First-principles data

When the Σ7 (321)[-111] symmetric tilt grain boundary in fcc Cu (pulled along its normal at 0 K with the lateral lattice held, 50-site bicrystal 4.4 Å across at its narrowest with boundaries 12 Å apart, 450 eV cutoff, strain counted from the clean bicrystal's length, tension positive) is calculated with r2SCAN, the tensile stress at 0% strain is -0.3 GPa, the tensile stress at 3% strain is 5.4 GPa, the tensile stress at 6% strain is 9.7 GPa, the tensile stress at 9% strain is 13.0 GPa, the tensile stress at 12% strain is 15.2 GPa and the tensile stress at 13.5% strain is 15.6 GPa.